Calculated properties

crystal  system  functional  remark  common logarithm of the fraction of sites occupied by the intact molecule at equilibrium at 250 °C, disregarding reactions
a-SiO2 with an OH site density of 4.1 sites/nm²  dicarbonyl(cyclopentadienyl)(ethyl)ruthenium adsorbed, supercell area 1.45 nm², p_gas = 10 Pa  transition-state theory on ωB97M-V//r²SCAN+rVV10  not checked against measurements; one patch of a glass that a learned potential made; the slab has a lower form  -6.2